Calculated properties

Compound; Space group; Case; Theory; Formation energy [eV/atom]
IrCd₂Sn₂; Aea2, No. 41; 1 + 1 superlattice; DFT-PBEsol; 0.00